{"formula": "La₂Pd₃PtSb₄ (lanthanum palladium platinum antimonide)", "sg": "P-4m2", "xc": "DFT (r2SCAN)", "states at the Fermi level [per eV per atom]": 0.35}
{"formula": "MgPd₂Te (magnesium palladium telluride)", "sg": "P4/mmm", "xc": "DFT (r2SCAN)", "states at the Fermi level [per eV per atom]": 0.30}
{"formula": "Mg3Rh2PdIn3", "sg": "P-62m", "xc": "DFT (r2SCAN)", "states at the Fermi level [per eV per atom]": 0.40}
{"formula": "W₃FeB₃ (tungsten iron boride)", "sg": "Cmcm", "xc": "DFT (r2SCAN)", "states at the Fermi level [per eV per atom]": 0.37}
{"formula": "Lu₂Ir₃Si₅ (lutetium iridium silicide)", "sg": "Ibam", "xc": "DFT (r2SCAN)", "states at the Fermi level [per eV per atom]": 0.31}
{"formula": "intermetallic Sm₂Cr₂Fe₁₅", "sg": "R-3m", "xc": "DFT (r2SCAN)", "states at the Fermi level [per eV per atom]": 0.61}
{"formula": "SrLa₄P₅ (strontium lanthanum phosphide)", "sg": "Immm", "xc": "r2SCAN+rVV10", "states at the Fermi level [per eV per atom]": 0.67}
{"formula": "NbVP (niobium vanadium phosphide)", "sg": "P-62m", "xc": "DFT (r2SCAN)", "states at the Fermi level [per eV per atom]": 0.38}
{"formula": "Ta2VC2", "sg": "R-3m", "xc": "DFT (r2SCAN)", "states at the Fermi level [per eV per atom]": 0.32}
{"formula": "intermetallic Ag₇Au₂", "sg": "P-62m", "xc": "DFT (r2SCAN)", "states at the Fermi level [per eV per atom]": 0.25}
{"formula": "Li2Y2Ge3", "sg": "Cmcm", "xc": "DFT (r2SCAN)", "states at the Fermi level [per eV per atom]": 0.20}
{"formula": "intermetallic La₂RhSn₂", "sg": "C2/m", "xc": "DFT (r2SCAN)", "states at the Fermi level [per eV per atom]": 0.44}
{"formula": "MgPd14As", "sg": "Amm2", "xc": "DFT (r2SCAN)", "states at the Fermi level [per eV per atom]": 1.08}
{"formula": "intermetallic Cu₂InGa₃", "sg": "P-4m2", "xc": "DFT (r2SCAN)", "states at the Fermi level [per eV per atom]": 0.29}
{"formula": "CaTi₂Bi₂O (calcium titanium bismuth oxide)", "sg": "P4/mmm", "xc": "DFT (r2SCAN)", "states at the Fermi level [per eV per atom]": 0.24}
{"formula": "Y2S", "sg": "P4/nmm", "xc": "r2SCAN+rVV10", "states at the Fermi level [per eV per atom]": 0.34}